Calculated properties

Within PBE+D3(BJ), a sheet of NbSnSe2Te2 (P2/m) (1 layer) is found to have an average distance from each atom to its closest neighbor of 2.687 Å, a distance between the outermost atomic planes of 3.660 Å, an a of 3.633 Å and a unit cell dimension b of 7.008 Å. Within PBE, a (10-10) film of Zn (about 12 Å thick, with Ag for the outermost Zn) is found to have an average distance from each atom to its closest neighbor of 2.656 Å and a distance between the outermost atomic planes of 10.01 Å. Within PBE, the tetragonal indium bismuthide(100) surface (#129) (5.0-Å-thick slab) is found to have an average distance from each atom to its closest neighbor of 3.223 Å, an extent of the slab's atomic coordinates along the surface normal of 2.739 Å and a smallest interatomic separation of 3.223 Å. Within PBEsol, the (100) surface of In2GaAs3 (I-4m2) (8.4 Å film) is found to have an average distance from each atom to its closest neighbor of 2.542 Å, an extent of the slab's atomic coordinates along the surface normal of 6.928 Å and a smallest interatomic separation of 2.446 Å.